Simulation summary

PBEsol run on CoRu3Ni3 [Imm2] finished: formation energy = 0.13 eV per atom
HSE06+D3(BJ) run on ZrTeClI [R3m, rhombohedral] finished: formation energy = -1.06 eV per atom